Q: What does PET-MAD-S 1.6 (machine-learned potential) give for La2Hf3CN4 (R-3m)?
A: The E_form is -1.68 eV/atom.

Q: What does PBEsol+D3(BJ) give for the ordered Cd0.5Zn0.5Se (11-20) surface (R3m) (d_slab = 4.1 Å)?
A: The VBM depth below vacuum is 5.76 eV.

Q: What does MACE-MPA-0 (machine-learned potential) give for the Pt3NiSi4 (010) surface (P2_1/m) (d_slab = 8.8 Å)?
A: The surface energy is 1.53 J m⁻².

Q: What does rev-vdW-DF2 give for the TiWRh2 (110) surface (P4/mmm) (d_slab = 9.8 Å)?
A: The work function is 4.55 eV.

Q: What does PBE+D3(BJ) give for Bi substituting for Sn in TiSnS2Se2 (P3m1) (1 in 4)?
A: The substitution energy E_sub is 1.36 eV.

Q: What does LDA give for the PtNiAl2 (100) surface (Pmn2_1) (d_slab = 6.2 Å) (remark: doubtful: it includes the strain energy of another functional's geometry)?
A: The surface energy is 2.09 J m⁻².

Task: estimate the r2SCAN result for ordered Sn0.25Ge0.25Si0.5O2 (Pm).
Answer: volume per atom 9.2 A^3/atom

Q: What does HSE06 give for TiO2 (P3121)?
A: The theoretical band gap is 4.91 eV.
Measurements on TiO2 (TiO2(B)) find a band gap of 3.0 eV (n-type).

Q: What does r2SCAN give for the ordered Mg0.5Hg0.5S0.75Se0.25 (11-20) surface (R3m) (d_slab = 8.4 Å)?
A: The VBM depth below vacuum is 6.26 eV.

Task: estimate the r2SCAN result for SrRh2 (Fd-3m).
Answer: average DOS within approximately ±0.4 eV of the Fermi level 1.076 states/eV per atom

Q: What does PBE give for the ordered Cd0.5Zn0.5Te (11-20) surface (R3m) (d_slab = 9.0 Å)?
A: The CBM depth below vacuum is 3.78 eV.

Q: What does PBE give for the TiNiGe (100) surface (Pnma) (d_slab = 9.2 Å)?
A: The work function is 2.98 eV.